Task: estimate the DFT (r2SCAN) result for Sr4InGe3 in Pmm2.
Answer: product of resistivity and electron mean free path along the least favourable axis 746 ×10⁻¹⁶ Ω m²

Q: What does r2SCAN+U give for KTl2MoF6 in Fm-3m?
A: The ⟨V_Bader⟩(K) is 16.8 Å3, the ⟨V_Bader⟩(Tl) is 31.4 Å3, the ⟨V_Bader⟩(Mo) is 12.2 Å3 and the ⟨V_Bader⟩(F) is 15.6 Å3.

Q: What does DFT (r2SCAN) give for Ba3AgTa2O9 in C2/m (remark: elastically unstable)?
A: The elastic constant C11 is 250 GPa, the elastic constant C12 is 89.5 GPa, the elastic constant C13 is 99.2 GPa, the elastic constant C22 is 223 GPa, the elastic constant C23 is 88.1 GPa and the elastic constant C33 is 236 GPa.

Q: What does r2SCAN shifted to the HSE06 gap give for MgV2O6 in C2/c?
A: The zero-frequency electronic refractive index is 2.00, the optical permittivity ε_opt is 3.99, the RI at 589 nm is 2.06, the double refraction at long wavelengths is 0.097, the birefringence at 589 nm is 0.098 and the Abbe number is 21.

Q: What does DFT (r2SCAN) give for BaScZn4 in P6/mmm?
A: The G is 23.0 GPa, the elastic modulus is 60.5 GPa, the Poisson ratio is 0.31, the density is 5.51 g cm⁻³, the B is 53.2 GPa and the universal anisotropy index (5G_V/GR + KV/KR − 6) is 4.6.

Q: What does r2SCAN+rVV10 give for Ag2PoAt in P-1?
A: The V/N is 31.0 Å³/atom.

Task: estimate the r2SCAN+rVV10 shifted to the HSE06 gap result for C14H18N4 in Pc.
Answer: RI at 589 nm (vibration direction 11° from a) 1.63, refractive index at 589 nm at 32° to the c axis 1.99 and index of refraction along b at a wavelength of 589 nm 2.01

Task: estimate the DFT (r2SCAN) result for V10Si6C in P-31m.
Answer: product of resistivity and electron mean free path along the least favourable axis 14.8 ×10⁻¹⁶ Ω m² and spin polarisation of the current -6 %

Q: What does r2SCAN+U give for RbCoTeO6 in P312?
A: The electron band mass is 7.60 m0.

Q: What does hybrid DFT (HSE06) give for BaB2O4 (barium borate) in R3c?
A: The computed minimum direct energy gap is 6.68 eV and the computed E_gap with SO coupling is 6.61 eV.
In the lab, BaB2O4 (R3c) shows a band gap of 6.2 eV (β).

Q: What does DFT (r2SCAN) give for Zn3GaO4 in I-42m?
A: The V/N is 12.1 Å³/atom.

Task: estimate the DFT (r2SCAN) result for Sr2AuIn8 in P4/mmm.
Answer: unscreened free-carrier plasma energy ħω_p 5.23 eV, minimum unscreened ħω_p over polarizations 4.26 eV, lowest plasmon frequency 11.36 eV, localized surface plasmon resonance quality factor −ε1/ε2 at 633 nm 1.1, absorptance averaged over the solar spectrum in the opaque limit 23 % and visible light transmission (VLT) through a 10 nm film 21 %